According to r²SCAN, P on N's site at the threading edge (a-type) dislocation in GaN (P63mc) (Burgers vector 1/3⟨11-20⟩, line along [0001], glide plane (1-100), core structure: 8 ring, one defect per 10.4 Å of line) has a nearest-neighbor distance of P in bulk, q = 0 of 2.20 angstrom, a net charge on the phosphorus atom from Löwdin population analysis, for the bulk defect with total charge 0 of -0.21 e and a bulk defect relaxation volume (q = 0) of 14.3 Å^3.